First-principles data

Within DFT (r2SCAN), Lu3IrO in R-3c (on the lattice of Sc3IrO) is found to have a mean density of states in a window of roughly ±0.2 eV centred on EF of 0.690 states/eV per atom.

Fe4Ti3Si in Im-3m was studied in DFT (r2SCAN), where its mean density of states in a window of roughly ±0.2 eV centred on EF equals 0.102 states/eV per atom.

Within rSCAN, KS in P63/mmc (started as NiAs type) is found to have a mean density of states in a window of roughly ±0.2 eV centred on EF of 1.165 states/eV per atom and an average Fermi velocity of 2.718 10⁵ m/s.

Ba2Au3Ge in Imm2 was studied in MS-B86bl, where its mean density of states in a window of roughly ±0.2 eV centred on EF equals 0.483 states/eV per atom.

ZrAgZn in P-62m (+3.6% shear strain between [0001] and [1-100]) was studied in r²SCAN+SOC, where its mean density of states in a window of roughly ±0.2 eV centred on EF equals 0.750 states/eV per atom, its strain energy Es equals 3.431 meV/atom and its shear stress τ equals 1.680 GPa.

Ti3Nb in Pmmn (+1.5% shear strain between [100] and [010]) was studied in DFT (r2SCAN), where its mean density of states in a window of roughly ±0.2 eV centred on EF equals 1.184 states/eV per atom, its strain energy Es equals 0.470 meV/atom and its shear stress τ equals 0.557 GPa.

BaRu2Sb2 in I4/mmm was studied in DFT (r2SCAN), where its mean density of states in a window of roughly ±0.2 eV centred on EF equals 0.335 states/eV per atom.

AlSbSiS in P3m1 (on the lattice of AlAsSiS) was studied in DFT-LDA, where its mean density of states in a window of roughly ±0.2 eV centred on EF equals 0.170 states/eV per atom and its average Fermi velocity equals 5.639 10⁵ m/s.